DFT results

Calculations on a zinc–zinc defect pair (Zn_Ga–Zn_Ga) in wurtzite GaN (P6_3mc) (charge 0, spin 1, about Cs symmetry, nucleus: Ga with 4 N at 1.92 to 1.95 Å, 3.7 Å from the atom with the most spin, mean of 2 alike) with r2SCAN on HSE06 geometries (remark: probably depends on the cell's size; the isotropic part lacks core polarization; in a test radical the isotropic part was over 25% off the all-electron value) yield an A_iso(⁶⁹Ga) of -24.0 MHz and an anisotropic part (A∥ − a_iso)/2 of the ⁶⁹Ga hyperfine interaction of 0.50 MHz.
Calculations on a hafnium–lithium defect pair (Hf_Ga–Li_Ga) in monoclinic Ga2O3 (charge 0, spin 1/2, on the Ga site with 6 O at a mean 2.00 Å and the Ga site with 6 O at a mean 2.00 Å, about C1 symmetry, nucleus: Ga with 4 O at 1.80 to 1.88 Å, 3.3 Å from the atom with the most spin) with r2SCAN on HSE06 geometries (remark: the isotropic part lacks core polarization; in a test radical the isotropic part was over 25% off the all-electron value) yield an A_iso(⁶⁹Ga) of -14.3 MHz and an anisotropic part (A∥ − a_iso)/2 of the ⁶⁹Ga hyperfine interaction of 0.54 MHz.